First-principles data

TiPt$_{2}$Al$_{4}$ (R-3m) by rSCAN -> magnetic moment 0.1 Bohr magnetons per atom
Sr2Ag2CoO2Se2 (I4/mmm) by SOGGA11 -> magnetic moment 0.3 Bohr magnetons per atom